Simulation summary

PBEsol gives TiTaNbCo9 (#99) (under biaxial strain of +0.8% in the (001) plane) a DOS within ~0.4 eV of EF of 1.169 states/eV per atom, an E_strained − E_unstrained of 1.620 meV atom⁻¹ and an average in-plane stress (σxx + σyy)/2 (tensile > 0) of 2.990 GPa. rev-vdW-DF2 gives SnZnTe2 (#59) (4 GPa) a calculated Eg of 0.00 eV. CHGNet 0.3.0 (machine-learned potential) predicts that Fe2S3 (R-3c) (remark: doubtful: it relaxed to a cell whose proportions differ from the given one's by over 8%) has a cell volume per atom of 13.9 Å^3/atom. AM05 predicts that Li2RhAlO4 (#164) (remark: doubtful) has a hole eff. mass (directional harmonic avg.) of 5.234 m₀.